r2SCAN predicts that a neutral Hg antisite on the Mn site in HgMnO3 (space group Pm-3m) (40-atom supercell, referenced to the pure elements) has a formation energy of 9.2 eV. r2SCAN predicts that a neutral Si vacancy defect (next to 5 Si, 2 Ta and 3 W) in TaWSi4 (space group C2/m) (36-atom supercell, referenced to the pure elements) (remark: doubtful: it includes the strain energy of another functional's geometry) has a formation energy of 2.9 eV. MACE-MPA-0 (machine-learned potential) gives a neutral N vacancy defect (next to 1 Ge and 2 Si) in ordered Ge0.5Si2.5N4 (space group I-4) (28-atom supercell, referenced to the pure elements) a formation energy of 3.3 eV. optB88-vdW gives a neutral Te antisite on the Ir site in pyrite IrTe2 (in the tellurium-rich limit, using a cell of 24 atoms) (remark: doubtful: it includes the strain energy of another functional's geometry) a formation energy of 2.9 eV. LDA gives a neutral In vacancy in In2GaAlAs4 (space group P-42m) (32-atom cell, from the pure elements) (remark: doubtful: it includes the strain energy of another functional's geometry) a formation energy of 3.8 eV. rSCAN predicts that a neutral interstitial H atom in In2GaN3 (space group P3m1) (36-atom supercell, referenced to the pure elements) (remark: doubtful: it includes the strain energy of another functional's geometry) has a formation energy of 1.0 eV. PBE+rVV10L gives a neutral C vacancy defect in Ti4InAlC2 (space group P-6m2) (32-atom supercell, referenced to the pure elements) (remark: doubtful: it includes the strain energy of another functional's geometry) a formation energy of 3.1 eV. LDA predicts that a neutral interstitial C atom in Al2Cu (space group P-3m1) (in the copper-rich limit, using a cell of 27 atoms) (remark: doubtful: it includes the strain energy of another functional's geometry) has a formation energy of 1.6 eV.